{"compound": "bare Co(0001)", "system": "ordered monolayer of the phosphonic acid C10H6F17O3P (R-PO(OH)2 → RPO3* + H2, R = 1H,1H,2H,2H-perfluorodecyl)", "method": "BEEF-vdW on rev-vdW-DF2 geometries", "remark": "not checked against measurements; a small difference, which magnifies errors", "reaction energy per added molecule (on going from 2.72 to 3.17 per nm², negative if favourable) [eV]": -1.1, "reaction energy per added molecule (on going from 3.17 to 3.81 per nm², negative if favourable) [eV]": -2.0}